Computed values

Compound, Symmetry, Functional, Remark, Electron effective mass [m_e]
ordered Ge0.0625Si0.9375, #156, PBEsol, doubtful: the gap is so narrow that the bands may be inverted, 0.28